Computed values

## gas-phase protonolysis CuI + CH$_3$CH(CH$_3$)OH → Cu(CH$_3$CH(CH$_3$)O) + HI
ωB97X-D3(BJ) results
d(Cu-I) for the reacting bond of reactant 1: 2.37 Å
Mayer bond order (MBO) of the reactive Cu–I bond in the first reactant: 1.04
Hirshfeld partial charge on the Cu atom of the first reactant: 0.36 e
separation between the H and O atoms of the second reactant's reacting bond: 0.96 Å
BO_Mayer(H–O) of the reacting bond in reactant 2: 0.98